Simulation summary

We ran SevenNet-l3i5 (machine-learned potential) on NaMgTlF4 (I4mm) (remark: without LO-TO splitting) and found that its highest Γ-point phonon frequency is 478 cm-1.